DFT results

With revPBE, we obtain for ZrSiTe in #129 (keeping the ZrSiSe lattice) a DOS within ~0.2 eV of E$_{F}$ of 0.274 states/eV per atom.
With PBEsol, we obtain for Rb$_{3}$Lu$_{2}$P$_{3}$ in #166 a DOS within ~0.2 eV of E$_{F}$ of 0.439 states/eV per atom.
Calculations on PdNiGeSi in #11 with r2SCAN yield a DOS within ~0.2 eV of E$_{F}$ of 0.345 states/eV per atom.
Calculations on BaCu2PAs in I4mm with LDA yield a DOS within ~0.2 eV of E$_{F}$ of 0.445 states/eV per atom.
With r2SCAN+rVV10, we obtain for Cr3Mn3Zn2C2 in P-4m2 a DOS within ~0.2 eV of E$_{F}$ of 0.476 states/eV per atom, a spin polarization near the Fermi level of 23.53 % and a largest on-site spin moment of 2.970 μ_B.
Calculations on K$_{4}$Cd$_{2}$CS$_{2}$ in #123 with PBE yield a DOS within ~0.2 eV of E$_{F}$ of 0.511 states/eV per atom.
Calculations on theta-TaN in P-6m2 with r2SCAN+rVV10 yield a DOS within ~0.2 eV of E$_{F}$ of 0.028 states/eV per atom.
Calculations on FeCoNi$_{2}$ in #25 (+0.5% axial strain in the [001] direction) with LDA yield a DOS within ~0.2 eV of E$_{F}$ of 1.102 states/eV per atom, an average electron speed at the Fermi level of 2.501 10⁵ m/s, a spin polarization near the Fermi level of -65.85 %, a largest on-site spin moment of 2.576 μ_B, an elastic strain energy of 0.235 meV atom⁻¹ and a tension-positive uniaxial stress of 1.394 GPa.
Calculations on MgCu2-type LaAl$_{2}$ with PBE yield a DOS within ~0.2 eV of E$_{F}$ of 0.643 states/eV per atom.
With PBE, we obtain for WNi$_{2}$Al in #225 a DOS within ~0.2 eV of E$_{F}$ of 0.667 states/eV per atom.
Calculations on ordered In$_{0.5}$Ga$_{0.5}$Bi in #160 (+1.6% equibiaxial strain in (0001)) with LAK yield a DOS within ~0.2 eV of E$_{F}$ of 0.124 states/eV per atom, an elastic strain energy of 3.261 meV atom⁻¹ and an average in-plane normal stress (+ tensile, − compressive) of 0.882 GPa.
With PBEsol, we obtain for NiPdGe$_{2}$ in #11 a DOS within ~0.2 eV of E$_{F}$ of 0.338 states/eV per atom.
With LAK, we obtain for V2RuCoSi2 in R-3m (-0.5% biaxial strain in the (0001) plane) a DOS within ~0.2 eV of E$_{F}$ of 0.830 states/eV per atom.
With WC, we obtain for CoAu$_{2}$InBi in #156 (keeping the CoAu$_{2}$InSb lattice) a DOS within ~0.2 eV of E$_{F}$ of 1.022 states/eV per atom, a spin polarization near the Fermi level of -60.29 % and a largest on-site spin moment of 1.681 μ_B.
With PBE, we obtain for AgInBi in #44 (+2% axial strain in the [010] direction) a DOS within ~0.2 eV of E$_{F}$ of 0.423 states/eV per atom and an average electron speed at the Fermi level of 9.564 10⁵ m/s.
With LDA, we obtain for HfReS2Se2 in P-6m2 a DOS within ~0.2 eV of E$_{F}$ of 0.425 states/eV per atom.
With PBEsol, we obtain for SbO2 in I41/amd a DOS within ~0.2 eV of E$_{F}$ of 0.231 states/eV per atom and a relative total energy (C2/c phase taken as zero) of 209.6 meV atom⁻¹.
With PBE, we obtain for WTiO$_{4}$ in #65 (4 GPa) a DOS within ~0.2 eV of E$_{F}$ of 0.580 states/eV per atom.
Calculations on TiS$_{2}$ in #164 (+3% equibiaxial strain in (0001)) with LDA (remark: doubtful) yield a DOS within ~0.2 eV of E$_{F}$ of 0.183 states/eV per atom.
In the lab, In (I4/mmm) shows a C11 of 45.35 GPa (tetragonal, single crystal, 300 K, adiabatic), a C12 of 39.5 GPa (single crystal, 293 K), a C13 of 40.5 GPa (single crystal, 293 K) and a C33 of 45.15 GPa (tetragonal, single crystal, 300 K, adiabatic). Calculations on body-centered tetragonal In with LDA yield a DOS within ~0.2 eV of E$_{F}$ of 0.438 states/eV per atom, an average electron speed at the Fermi level of 15.34 10⁵ m/s, a stiffness matrix element C11 of 57.07 GPa, a stiffness matrix element C12 of 44.29 GPa, a stiffness matrix element C13 of 46.85 GPa and a stiffness matrix element C33 of 53.70 GPa.
With LDA, we obtain for MoSi2-type Ti$_{2}$Pd in #139 a DOS within ~0.2 eV of E$_{F}$ of 0.669 states/eV per atom and an average electron speed at the Fermi level of 4.000 10⁵ m/s.
Calculations on In$_{2}$NSb in #160 (+1.5% axial strain in the [11$\bar{2}$0] direction) with r2SCAN yield a DOS within ~0.2 eV of E$_{F}$ of 0.294 states/eV per atom, an elastic strain energy of 0.670 meV atom⁻¹ and a tension-positive uniaxial stress of 0.560 GPa.
Calculations on RuCoNiSi$_{6}$ in #156 (+1% equibiaxial strain in (0001)) with PBEsol yield a DOS within ~0.2 eV of E$_{F}$ of 0.359 states/eV per atom, an elastic strain energy of 2.574 meV atom⁻¹ and an average in-plane normal stress (+ tensile, − compressive) of 3.050 GPa.
With BLYP, we obtain for GaC in #194 (keeping the NbC lattice) a DOS within ~0.2 eV of E$_{F}$ of 0.486 states/eV per atom and an average electron speed at the Fermi level of 5.911 10⁵ m/s.